compound & system & method & remark & log10 k$_{f}$ (k$_{f}$ in s⁻¹, ZPE-corrected) at 125 °C & log10 k$_{f}$ (k$_{f}$ in s⁻¹, ZPE-corrected) at 400 °C \\
\hline
regular Si-Si bond near the interface of SiO2 on relaxed Si0.25Ge0.75(001) & 0.7 Å into the Si0.25Ge0.75 from interface 2, total charge +1, reaction: Si-H-Si → Si-Si + H on a nearby anion & HSE06 + transition-state theory with a kT/h prefactor & one path at one site in one model; not checked against measurements & -9.5 & -0.1 \\
Si dangling bond with two Si and one O back bonds near the interface of Si(001) with a HfO$_{2}$/SiO$_{2}$ stack & 0.5 Å into the Si from interface 4, the lower (001) face of Si against SiO2, total charge -1, reaction: Si-H + H in a bond of the channel → bare Si + H2 & HISS + transition-state theory with a kT/h prefactor & one path at one site in one model; the bonds that change differ from those named; the same calculation in HSE06 missed its lab check & -8.0 & 0.8 \\